## BaSO4 (Pnma)
HSE results
computed band gap E_g: 8.25 eV

## rhombohedral lead metaniobate (R3m, #160)
r²SCAN results
net spin moment: 0.00 μB per atom